the Σ57 (558)[1-10] symmetric tilt grain boundary in bcc W was studied in r²SCAN (remark: this method missed its lab check), where its grain-boundary energy γGB equals 2.291 J m⁻² and its excess volume divided by interface area, δV equals 0.21 angstrom.
Within r²SCAN, bcc-Mo ATGB Σ3 (44-5)/(-2-27) (tilt axis [1-10]) (remark: this method missed its lab check) is found to have a grain-boundary energy γGB of 0.95 J m⁻² and an excess volume divided by interface area, δV of 0.09 angstrom.
Within GGA-PBEsol, the Σ61 (954)[-111] symmetric tilt grain boundary in fcc Cu (remark: the same calculation in r2SCAN missed its lab check; a lower structure may exist) is found to have a grain-boundary energy, γGB of 0.919 J m⁻².
the asymmetric 51.7° grain boundary (6 -8 5)/(2 0 -1) (Σ25) in fcc Rh was studied in RPBE (remark: not checked against measurements), where its grain-boundary energy γGB equals 1.37 J m⁻².
Within GGA-PBEsol, the Σ29 (730)[001] symmetric tilt grain boundary in diamond-cubic Si (remark: not checked against measurements) is found to have a grain-boundary energy, γGB of 0.461 J m⁻².
Within RPBE, the Σ43 (761)[-111] symmetric tilt grain boundary in fcc Ir (remark: the same calculation in r2SCAN missed its lab check; may depend on the cell's size) is found to have a grain-boundary energy, γGB of 1.544 J m⁻².
the Σ75 (7-51)[11-2] symmetric tilt grain boundary in fcc Al was studied in r²SCAN (remark: this method missed its lab check), where its grain-boundary energy, γGB equals 0.560 J m⁻² and its V_exc/A equals 0.31 angstrom.
the (11-22)[1-100] symmetric tilt grain boundary in hcp Ru was studied in GGA-PBEsol (remark: the same calculation in r2SCAN missed its lab check), where its grain-boundary energy, γGB equals 0.823 J m⁻².
Within r²SCAN, the Σ15 (5-12)[11-2] symmetric tilt grain boundary in diamond-cubic Ge (remark: not checked against measurements; may depend on the cell's size) is found to have a grain-boundary energy, γGB of 0.682 J m⁻² and a V_exc/A of 0.24 angstrom.
Within GGA-PBEsol, the asymmetric 38.8° grain boundary (-8 -11 10)/(16 -5 -2) (Σ95) in CsCl-type RuAl (remark: not checked against measurements) is found to have a grain-boundary energy γGB of 1.79 J m⁻².
the Σ19 (331)[1-10] symmetric tilt grain boundary in rock-salt MgO was studied in r²SCAN (remark: not checked against measurements), where its grain-boundary energy, γGB equals 2.281 J m⁻² and its V_exc/A equals 0.46 angstrom.